Simulation summary

O_i in a-Ga$_2$O$_3$, site hosting a peroxide (O–O) dimer at q = 0, O neighbours Ga at 1.93 and 1.95 Å, partner O neighbours Ga at 1.93 Å; r2SCAN (remark: a learned potential made the glass; not checked against measurements, and a related check on crystals missed; one site in one model; includes a lasting rearrangement of the glass); (-2/0) defect level above the top of the valence band: 1.16 eV
GaAl$_3$P$_4$ [P$\bar{4}$3m], Gd incorporated on the Al sublattice, ordered alloy; HSE06; only stable charge state: 0.00 e
gaseous ZnCl(OAc), name: (acetato)chlorozinc; binary-encounter-Bethe (BEB) theory on G0W0 levels//ωB97X-D3(BJ) (remark: not checked against measurements); total electron-impact ionization cross section at 12 eV: 0.115 Å²; total electron-impact ionization cross section at 15 eV: 1.27 Å²; total electron-impact ionization cross section at 20 eV: 3.79 Å²; total electron-impact ionization cross section at 30 eV: 7.82 Å²; total electron-impact ionization cross section at 50 eV: 11.7 Å²; total electron-impact ionization cross section at 70 eV: 12.9 Å²
OH-terminated α-cristobalite SiO$_2$(101) with 4.9 single Si-OH groups per nm², band of the O-H stretch of weakly hydrogen-bonded OH bonded to Si (one mode per cell) at the reacting site after the step O-HfI3* + H → O-HfI2* + HI (earlier: HfI4 binds at O-H and loses I as HI), slab model with a cell area of 1.6 nm²; PBEsol (remark: such values missed their lab check in r2SCAN+rVV10; the product may have lower forms); harmonic vibrational frequency: 3365 1/cm
aqueous cleavage of the Si-Sb bond of SiH2(OH)-SbH2 (a cluster model of antimony-doped silicon) by HF with H3O⁺, associative reaction path, 1 M etchant as a preformed complex, 3 added explicit waters; r2SCAN-D4/SMD//B3LYP-D4 (remark: this method missed its lab check); free energy of the pre-reaction complex with respect to the isolated reactants at 25 °C: 17.8 kJ/mol; Gibbs free energy of the first transition state (Si-F bond formation and H transfer) relative to the separated reactants at 25 °C: 68.0 kJ/mol; free energy of the adduct intermediate relative to the isolated reactants at 25 °C: 62.6 kJ/mol; relative Gibbs energy of TS2 (Si-Sb cleavage and H transfer, 25 °C, separated reactants = 0): 78.3 kJ/mol; G$_{rel}$ of the product complex (25 °C, reference: infinitely separated reactants): -63.5 kJ/mol
fluorinated monoclinic HfO$_2$($\bar{1}$11) surface (18.3 F/nm²), F atom (bonded to C; one of 6 alike) of intact adsorbed hexafluoroacetylacetone (enol), adsorbed at an areal density of 0.76/nm²; r2SCAN ΔSCF on r2SCAN+rVV10 geometries (remark: not checked against measurements; the surface is metastable, as it has a lower form; a bond of the surface opens); core-level F 1s binding-energy shift relative to F bonded to C in gaseous Hhfac, a mean over 6 such atoms: -0.10 eV; initial-state part of the F 1s shift (relative to F bonded to C in gaseous Hhfac, a mean over 6 such atoms): 0.70 eV; final-state (screening) part of the F 1s shift (relative to F bonded to C in gaseous Hhfac, a mean over 6 such atoms): -0.80 eV
C on Si's site near the interface of nitrided SiO2 on the polar faces of 4H-SiC, 3.9 Å into the 4H-SiC from interface 2, the C face, (000-1), of 4H-SiC against nitrided SiO2, at a site bonded to 4 C, Fermi level at the VBM of 4H-SiC, against graphite and Si; r2SCAN (remark: one site in one model; not checked against measurements); defect formation energy in charge state +1: 4.49 eV; defect formation energy in charge state 0: 4.05 eV; defect formation energy in charge state -1: 7.15 eV; defect formation energy in charge state -2: 9.79 eV
reaction HfCp2N* → HfCp2* + N* on Hf/N-terminated HfN(100); harmonic transition-state theory on r2SCAN+rVV10//rev-vdW-DF2 (remark: the same calculation in rev-vdW-DF2 missed its lab check on barriers; an adsorbate's ring lies on the surface, and has nearly left its metal; the barrier may be far too high, as the path may not begin at the reactant's lowest pose); decadic logarithm of the forward rate coefficient in s⁻¹ at 200 °C: -18.8; decadic logarithm of the forward rate coefficient in s⁻¹ at 300 °C: -13.4; decadic logarithm of the forward rate coefficient in s⁻¹ at 400 °C: -9.5
WH$_3$(O)F + SiH$_4$ → WH$_4$(O) + SiH$_3$F ligand-exchange transition state in the gas phase, singlet pathway; ωB97X-V; d(Si–F) of the forming bond: 1.84 Å; Mayer bond order (MBO) of the Si–F bond being formed: 0.57
Ca/1H-MoTe$_2$ free-standing monolayer with one Te2 double vacancy, both Te atoms of a column removed (one Ca atom); RPBE on r2SCAN+rVV10 geometries (remark: not checked against measurements; assumes that the spin changes freely; leaving the opening costs more); through-sheet diffusion barrier from where the atom lands: 1.19 eV
amorphous In-Ga-Zn oxide (In:Ga:Zn = 1:3:6), O atom (bonded to 2 Ga and 2 Zn at 1.90 to 2.32 Å), defect-free, quenched sample 8; LAK on r2SCAN geometries (remark: such values missed their lab check; a learned potential made the glass); oxygen-17 quadrupolar coupling C_Q: -3.77 MHz
SiH3SiH2 adsorbed on Mo(321) precovered with 1.8 acac per nm², 1.67 nm² cell, acac: acetylacetonate; rev-vdW-DF2 (remark: an adsorbate has partly split; an adsorbed state may be short-lived; the layer has a lower arrangement that the search missed); Bader charge on the adsorbate (net): -1.00 e; change in work function due to adsorption: 0.24 eV; maximum harmonic vibrational wavenumber of the adsorbate: 2068 1/cm
a shorted capacitor of polar (Pca21) ZrO2 (001) between Mo(110) electrodes, 8 cation planes thick, bcc Mo strained to fit the film, abrupt single-domain model, polarization counted from cubic fluorite, with 1/2 H added for each outermost cation at its top interface, at the bottom electrode; RPBE on r2SCAN+rVV10 geometries (remark: the same calculation in r2SCAN+rVV10 missed its lab check; includes any change in the interface's bonding); Φ$_n$(P away from electrode) − Φ$_n$(P toward electrode): 0.00 eV
θ-Al$_2$O$_3$, Hf incorporated on the Al sublattice paired with Si incorporated on the Al sublattice, charge -1, spin 1/2, on the Al site with 4 O at a mean 1.77 Å and the Al site with 6 O at a mean 1.93 Å, about Cs symmetry, nucleus: Al with 6 O at 1.78 to 1.98 Å, 3.08 Å from the atom with the most spin, mean of 2 alike; HSE06 (remark: the isotropic part lacks core polarization); smallest-magnitude principal component of A(²⁷Al): 43.7 MHz; ²⁷Al principal hyperfine constant A$_{ii}$ (middle in magnitude): 43.8 MHz; aluminum-27 A-tensor principal value with the largest magnitude: 48.9 MHz
the reaction SiH4* → SiH3* + H* on Ru(10-15) precovered with 8.9 O per nm², 1.35 nm² cell; RPBE//rev-vdW-DF2 (remark: the layer rearranges into a higher form than its reference, and a lower one may exist; it may split as it lands; the search may have missed a lower arrangement of the layer; the saddle is mainly another motion than the bond's breaking); transition-state energy relative to the adsorbed reactant: 0.15 eV
β-Si3N4(0001) with 6.0 NH2 and 6.0 NH per nm², band of the antisymmetric C-H stretch of CH2 bonded to C and Ru (2 modes per cell) at the reacting site after the step Ru(dmbd)(CO)3 → Ru(dmbd)(CO)2* + CO (dmbd = 2,3-dimethylbutadiene), 1.5 nm² cell; PBEsol (remark: the product may have lower forms); average length of the stretching bonds: 1.097 Å
amorphous-phase Hf$_2$Si$_2$O$_5$N$_2$, reaction Hf-O + HBr → Hf-Br + H-O of one molecule with one Hf-O bond, one representative bond, length 2.09 Å, reacting Hf center with 5 O and 2 N neighbors, departing O with 3 Hf at 99° and 132° relative to the bond; r2SCAN on r2SCAN+rVV10 geometries (remark: the same calculation in r2SCAN+rVV10 missed its lab check on reaction energies; a learned potential made the glass; other bonds change too; the search is unsure in glasses with a metal; the molecule splits at another bond first; the attacked bond doesn't fully break); energy of reaction from the separated gas molecule and glass, negative when energetically favored: 2.20 eV
indium zinc oxide (amorphous, 1 In per 2 Zn), O atom (bonded to 2 In and 2 Zn; 3.70 Å from the defect) at an O vacancy with one H 4.2 Å away (charge -1; as H on metal; the missing O was bonded to 2 In and 2 Zn; the metals nearest to the vacant site are In at 1.6 Å, Zn at 2.0 Å, Zn at 2.5 Å, In at 3.1 Å and Zn at 3.3 Å); HSE06 on r2SCAN geometries (remark: such values missed their lab check; a learned potential made the glass; it may ionize in a larger cell; metals trap two of the electrons, and in HSE06 such forms are almost never as stable as charge +1); oxygen-17 quadrupolar coupling C_Q: 2.21 MHz
bare 4H-SiC(11$\bar{2}$0), O atom (bonded to C, and to Si of the surface) of intact adsorbed acetic acid, adsorbed at an areal density of 0.93/nm²; PBEsol ΔSCF on r2SCAN+rVV10 geometries (remark: not checked against measurements; at best metastable, as a reacted form is lower); O 1s XPS chemical shift referenced to the O atom bonded to C in the free AcOH molecule: -1.35 eV
single Co adatom on uncoated InAs(110); PBEsol (remark: the same calculation in r2SCAN+rVV10 missed its lab check on metal adatoms; a lower site was missed; the adatom is metastable, as it's lower once it enters or rearranges the surface; it lies within the top layers, so is no ordinary adatom); energy change on adsorbing an isolated atom on the surface (negative if bound): -3.556 eV
aqueous [Cr(C3H2O4)(OH)(H2O)3], octahedral, quartet, ligand bound by 2 carboxyl O; ligand, in any protonation state: malonate; B3LYP-D4/C-PCM with no outer waters; minimum Cr–O_carboxyl bond distance: 1.933 Å; longest bond distance between Cr and a carboxyl O of the ligand: 1.939 Å; r(Cr-OH): 1.878 Å; distance from Cr to the nearest coordinated water oxygen: 2.075 Å; max. chromium–water bond length r(Cr–O$_w$): 2.113 Å
TaN [Fm$\bar{3}$m], freestanding 0.38 nm thick membrane with (111) surface orientation, made, 3 atomic planes, both outermost planes Ta, [1$\bar{2}$1] transport at 300 K; PBEsol on rescaled r2SCAN geometries (remark: not checked against measurements); ballistic conductance per unit width for a Fermi level shift of -0.2 eV: 5.38 G₀/nm; ballistic conductance per unit width for a Fermi level shift of -0.1 eV: 5.18 G₀/nm; ballistic conductance per unit width for a Fermi level shift of +0.1 eV: 5.58 G₀/nm; ballistic conductance per unit width for a Fermi level shift of +0.2 eV: 5.77 G₀/nm
initially bare W(110), after adding 14.2 O per nm², one impact of a neutral 15 eV Ar atom, incident along the normal, on a line that passes 1.43 Å from O 1.2 Å above the top and 1.75 Å from O 1.2 Å above the top, slab at 0 K, at the moment of the greatest force on the projectile; r2SCAN molecular dynamics (remark: one trajectory, not a mean); total force on the impinging particle: 17.1 eV/Å; distance between the projectile and the nearest W atom: 1.99 Å; projectile depth d below the host's uppermost atom (d < 0 above it): -1.62 Å; projectile kinetic energy E$_k$: 0.17 eV
reaction of water with Si(SiH$_3$)$_3$-F (a cluster model for silicon previously etched with a halogen) that breaks the Si-F bond in aqueous solution, pure water, 4 explicit water molecules added, via the associative pathway; r2SCAN-D4/SMD//B3LYP-D4 (remark: this method missed its lab check; no saddle was found, so a constrained structure stands in for it); ΔG‡(TS1) vs. separated reactants (Si–O formation, 25 °C): 42.9 kJ/mol